Simulation summary

Q: What does hybrid DFT (HSE06) give for interstitial Au in α-Al₂O₃ (R-3c, rhombohedral) (lowest-energy configuration for each charge state) (remark: a doubtful state; not checked against measurements)?
A: The relaxation volume (charge -1, Fermi level at the valence band top) is 26.4 Å³, the relaxation volume (charge -1, Fermi level at the conduction band bottom) is 18.2 Å³, the slope of the formation energy with tensile biaxial strain in the (001) plane (charge -1, Fermi level at the valence band top) is -705 meV/%, the slope of the formation energy with tensile strain under uniaxial stress along [100] (charge -1, Fermi level at the valence band top, minimum over orientations) is -331 meV/% and the slope of the formation energy with tensile strain under uniaxial stress along [100] (charge -1, Fermi level at the valence band top, maximum over orientations) is -185 meV/%.

Task: estimate the DD-r2SCAN result for Cr on the Ti site in rutile (TiO₂) (total spin moment of 2 μB in the 0 charge state and 3 μB in the -1 charge state) (remark: depends on the cell's size; the host also self-traps holes; from an extrapolated curve; such barriers missed their lab check, and real ones can be far lower).
Answer: classical capture barrier from the configuration-coordinate curves (hole capture at charge -1) 0.01 eV